Crystal	Space group	Theory	Heat of formation [eV per atom]
AgZn2AlO4	I-42m	r2SCAN	-1.82
orthorhombic Br1 Li3 S3 Ti1	Amm2	r2SCAN+rVV10	-1.57